Computed values

## Ti₃Mo₂Si₂C₇ [R3m]
DFT (r2SCAN) results
frequency of the lowest Γ-point optical mode (negative values denote imaginary frequencies): 44.66 cm⁻¹

## Ti₂ZnN [P6₃/mmc]
DFT (r2SCAN) results
frequency of the lowest Γ-point optical mode (negative values denote imaginary frequencies): 85.36 cm⁻¹

## NiSi2 [Pnnm]
hybrid DFT (HSE06) results
frequency of the lowest Γ-point optical mode (negative values denote imaginary frequencies): 55.45 cm⁻¹

## RbTaF6 [Fm-3m], +1% uniaxial strain along [001]
DFT (PBEsol) results
frequency of the lowest Γ-point optical mode (negative values denote imaginary frequencies): 18.64 cm⁻¹
relative permittivity ε_r (electronic contribution, averaged over directions): 1.702
long-wavelength index of refraction (isotropic average): 1.305
refractive index difference n_e − n_o: -0.002

## ScYO₂ [R3̄m], with the lattice vectors of LaYO₂
DFT (r2SCAN) results
frequency of the lowest Γ-point optical mode (negative values denote imaginary frequencies): -204.9 cm⁻¹

## SrSnO3 [Cmcm]
DFT (PBEsol) results
frequency of the lowest Γ-point optical mode (negative values denote imaginary frequencies): 88.56 cm⁻¹
relative permittivity ε_r (electronic contribution, averaged over directions): 4.373
long-wavelength index of refraction (isotropic average): 2.091

## Ga₂AlP₂As [P3̄m1], under 3 GPa
DFT (r2SCAN) results
frequency of the lowest Γ-point optical mode (negative values denote imaginary frequencies): 65.02 cm⁻¹

## HgZn₃S₃Se [R3m]
DFT (r2SCAN) results
frequency of the lowest Γ-point optical mode (negative values denote imaginary frequencies): 44.09 cm⁻¹
κ_L,c(300 K): 3.950 W m⁻¹ K⁻¹

## Li2GaAlO4 [I-4]
PET-MAD-S 1.6 (machine-learned potential) results
frequency of the lowest Γ-point optical mode (negative values denote imaginary frequencies): 250.8 cm⁻¹
direction-averaged lattice contribution to the thermal conductivity at 300 K: 22.07 W m⁻¹ K⁻¹
κ_L perpendicular to c at 300 K: 19.53 W m⁻¹ K⁻¹
κ_L,c(300 K): 27.14 W m⁻¹ K⁻¹
orientation-averaged phonon thermal conductivity at 300 K for isotopically pure material: 22.58 W m⁻¹ K⁻¹

## CsTlLi₂Sn₂S₄ [Cm]
hybrid DFT (HSE06) results
remark: doubtful: it relaxed to a cell whose proportions differ from the given one's by over 8%
frequency of the lowest Γ-point optical mode (negative values denote imaginary frequencies): 20.14 cm⁻¹

## CdGeAsSb [Cc], +2% (100) biaxial strain
DFT (LDA) results
frequency of the lowest Γ-point optical mode (negative values denote imaginary frequencies): 41.81 cm⁻¹

## V₄Ga₂CN [P3̄m1]
DFT (PBEsol) results
frequency of the lowest Γ-point optical mode (negative values denote imaginary frequencies): 98.69 cm⁻¹
phonon-limited in-plane resistivity ρ_ab at 300 K: 15.61 μΩ cm
c-axis ρ_e-ph at 300 K: 91.08 μΩ cm
dimensionless electron–phonon coupling λ_el-ph: 0.272
electron mean free path (EMFP) at 300 K: 6.293 nm

## YAuZnAl₂ [I4mm]
MACE-MPA-0 (machine-learned potential) results
frequency of the lowest Γ-point optical mode (negative values denote imaginary frequencies): 70.85 cm⁻¹

## HfV3 [Fm-3m]
DFT (PBEsol) results
frequency of the lowest Γ-point optical mode (negative values denote imaginary frequencies): 115.9 cm⁻¹

## PbMoF6 [R-3m], on the lattice of BaMoF6
PET-OMat-S (machine-learned potential) results
frequency of the lowest Γ-point optical mode (negative values denote imaginary frequencies): 61.47 cm⁻¹

## zinc selenide (ZnSe) [P3m1], with the lattice vectors of ZnS
DFT (PBEsol) results
frequency of the lowest Γ-point optical mode (negative values denote imaginary frequencies): 18.08 cm⁻¹

## Ba₂Fe₂OSe₂F₂ [I4/mmm]
SevenNet-l3i5 (machine-learned potential) results
frequency of the lowest Γ-point optical mode (negative values denote imaginary frequencies): 72.49 cm⁻¹

## NaLuO₂ [P6₃/mmc], under 4 GPa
DFT (r2SCAN) results
frequency of the lowest Γ-point optical mode (negative values denote imaginary frequencies): 39.43 cm⁻¹
relative permittivity ε_r (electronic contribution, averaged over directions): 3.445
long-wavelength index of refraction (isotropic average): 1.856
refractive index difference n_e − n_o: -0.234

## FeIr₂Mg₃ [P4/mmm]
DFT (r2SCAN) results
remark: not the ground state
frequency of the lowest Γ-point optical mode (negative values denote imaginary frequencies): 88.64 cm⁻¹

## ZnCd4S2Te3 [R3m]
PET-MAD-S 1.6 (machine-learned potential) results
frequency of the lowest Γ-point optical mode (negative values denote imaginary frequencies): 22.63 cm⁻¹
direction-averaged lattice contribution to the thermal conductivity at 300 K: 2.909 W m⁻¹ K⁻¹
κ_L perpendicular to c at 300 K: 3.318 W m⁻¹ K⁻¹
orientation-averaged phonon thermal conductivity at 300 K for isotopically pure material: 2.951 W m⁻¹ K⁻¹

## Pt₃Cu₂ [R3̄m], under 12 GPa
MEAM (force field) results
frequency of the lowest Γ-point optical mode (negative values denote imaginary frequencies): 48.91 cm⁻¹

## Be₂Hg₄TeSe₅ [Cm], -3% (001) biaxial strain
hybrid DFT (HSE06) results
frequency of the lowest Γ-point optical mode (negative values denote imaginary frequencies): 28.77 cm⁻¹

## V₂Ir₃Ga [P4/mmm]
hybrid DFT (HSE06) results
frequency of the lowest Γ-point optical mode (negative values denote imaginary frequencies): 67.45 cm⁻¹

## CaCuBiTe₃ [P2₁/m]
DFT (PBEsol) results
frequency of the lowest Γ-point optical mode (negative values denote imaginary frequencies): 29.08 cm⁻¹